DFT results

crystal	space group	case	theory	remark	result
CuBe2CoO4	P-3m1	temperature: 300	Boltzmann equation in r2SCAN+U	-	r2SCAN+U direction-averaged lattice thermal conductivity κL at 300 K 125.5 W/m-K; lattice thermal conductivity along the least conductive direction at 300 K (BTE, r2SCAN+U) 63.99 W/m-K; lattice thermal conductivity anisotropy κ_max/κ_min at 300 K (r2SCAN+U, BTE) 2.44; mean relative phonon linewidth at 300 K (BTE, r2SCAN+U) 0.45 %; κC/(κP + κC) at T = 300 K (r2SCAN+U phonon BTE) 0.14 %
monoclinic samarium vanadate	#14	temperature: 300	Boltzmann equation in r2SCAN+U	-	r2SCAN+U direction-averaged lattice thermal conductivity κL at 300 K 2.33 W/m-K; lattice thermal conductivity along the least conductive direction at 300 K (BTE, r2SCAN+U) 2.08 W/m-K; lattice thermal conductivity anisotropy κ_max/κ_min at 300 K (r2SCAN+U, BTE) 1.23; r2SCAN+U average phonon linewidth-to-frequency ratio at 300 K 3.2 %; κC/(κP + κC) at T = 300 K (r2SCAN+U phonon BTE) 19.74 %
tetragonal CuBO₂	#122	temperature: 300	Boltzmann equation in r2SCAN+U	-	r2SCAN+U direction-averaged lattice thermal conductivity κL at 300 K 9.50 W/m-K; lattice thermal conductivity along the least conductive direction at 300 K (BTE, r2SCAN+U) 9.27 W/m-K; lattice thermal conductivity anisotropy κ_max/κ_min at 300 K (r2SCAN+U, BTE) 1.08; mean relative phonon linewidth at 300 K (BTE, r2SCAN+U) 2.65 %; κC/(κP + κC) at T = 300 K (r2SCAN+U phonon BTE) 5.46 %
MgVO2	P4/mmm	temperature: 300	Boltzmann equation in r2SCAN+U	without scattering by spins	r2SCAN+U direction-averaged lattice thermal conductivity κL at 300 K 41.0 W/m-K; lattice thermal conductivity along the least conductive direction at 300 K (BTE, r2SCAN+U) 35.86 W/m-K; lattice thermal conductivity anisotropy κ_max/κ_min at 300 K (r2SCAN+U, BTE) 1.22
rhombohedral Ba₆Mn₅O₁₅	#155	temperature: 300	Boltzmann equation in r2SCAN+U	without scattering by spins	r2SCAN+U direction-averaged lattice thermal conductivity κL at 300 K 2.94 W/m-K; lattice thermal conductivity along the least conductive direction at 300 K (BTE, r2SCAN+U) 2.28 W/m-K; lattice thermal conductivity anisotropy κ_max/κ_min at 300 K (r2SCAN+U, BTE) 1.88
monoclinic AlWO₄	#12	temperature: 300	Boltzmann equation in r2SCAN+U	-	r2SCAN+U direction-averaged lattice thermal conductivity κL at 300 K 32.7 W/m-K; lattice thermal conductivity along the least conductive direction at 300 K (BTE, r2SCAN+U) 19.01 W/m-K; lattice thermal conductivity anisotropy κ_max/κ_min at 300 K (r2SCAN+U, BTE) 2.37; mean relative phonon linewidth at 300 K (BTE, r2SCAN+U) 0.90 %; κC/(κP + κC) at T = 300 K (r2SCAN+U phonon BTE) 1.00 %
orthorhombic LiW₃O₅N	#36	temperature: 300	Boltzmann equation in r2SCAN+U	-	r2SCAN+U direction-averaged lattice thermal conductivity κL at 300 K 11.2 W/m-K; lattice thermal conductivity along the least conductive direction at 300 K (BTE, r2SCAN+U) 0.37 W/m-K; lattice thermal conductivity anisotropy κ_max/κ_min at 300 K (r2SCAN+U, BTE) 47.66; mean relative phonon linewidth at 300 K (BTE, r2SCAN+U) 4.63 %; κC/(κP + κC) at T = 300 K (r2SCAN+U phonon BTE) 2.64 %
double perovskite tricalcium tungstate	-	temperature: 300	Boltzmann equation in r2SCAN+U	-	r2SCAN+U direction-averaged lattice thermal conductivity κL at 300 K 2.61 W/m-K; lattice thermal conductivity along the least conductive direction at 300 K (BTE, r2SCAN+U) 2.49 W/m-K; lattice thermal conductivity anisotropy κ_max/κ_min at 300 K (r2SCAN+U, BTE) 1.10; r2SCAN+U average phonon linewidth-to-frequency ratio at 300 K 3.9 %; κC/(κP + κC) at T = 300 K (r2SCAN+U phonon BTE) 23.98 %